Simulation summary

| Crystal | Space group | Method | V/N [Å³ per atom] |
|---|---|---|---|
| MnGaSbO5 | Pbam | r2SCAN+U | 11.3 |